Sn3S4Se2 in #12 (-1.5% uniaxial strain along [010]) was studied in r2SCAN+D3(BJ), where its computed smallest direct gap equals 1.390 eV.